DFT results

Cd2HgZn2Te5 in R3m, R3m order with 40% unlike pairs by PET-OMat-S (machine-learned potential) -> energy relative to the R3m order with 20% unlike pairs -0.993 meV/atom
Pb4SSe2Te in R3m, R3m order with 30% unlike pairs by GGA-PBEsol -> energy relative to the R3m order with 20% unlike pairs 0.121 meV/atom
Mg2HgZnS4 in R3m, R3m order with 30% unlike pairs by PET-OMat-S (machine-learned potential) -> energy relative to the R3m order with 20% unlike pairs 0.009 meV/atom
MgBe2Zn2S5 in R3m, R3m order with 40% unlike pairs by CHGNet 0.3.0 (machine-learned potential) -> energy relative to the R3m order with 20% unlike pairs -5.192 meV/atom
ScIn2Al2N5 in R3m, R3m order with 30% unlike pairs by PET-OMat-S (machine-learned potential) -> energy relative to the R3m order with 20% unlike pairs -4.270 meV/atom
MgCdHg2Se4 in R3m, R3m order with 10% unlike pairs by SevenNet-0+D3(BJ) (machine-learned potential) -> energy relative to the R3m order with 20% unlike pairs 2.147 meV/atom